| Formula | System | Method | Remark | Ground-state q<sub>Bader</sub>(Hf) [e] | QTAIM charge of Hf in the presence of the core hole, including the hole's charge [e] | Screening electrons gained by the adsorbate with the core hole (Bader count, which overstates charge transfer) |
|---|---|---|---|---|---|---|
| amino-functionalized (001) facet of monoclinic-phase HfO<sub>2</sub>, carrying 3.8 NH<sub>2</sub> bridges and 3.8 OH bridges per nm² | Hf atom (bonded to 4 N, and to O and N of the surface) of intact adsorbed Hf(NMe2)4, surface coverage 0.95 nm⁻² | r2SCAN on r2SCAN+rVV10 geometries | the surface is metastable, as it has a lower form; at best metastable, as a reacted form is lower | 2.44 | 2.45 | 0.24 |